First-principles data

compound	symmetry	functional	remark	energy relative to the composition-weighted average of K2SiP2 and K2SiAs2 in their Ibam forms [meV/atom]
K2SiAsP	Ima2	HSE06 hybrid DFT	doubtful: it includes the strain energy of another functional's geometry	2.832
ordered K2SiAs0.5P1.5	Cm	vdW-DF3-opt1	-	1.534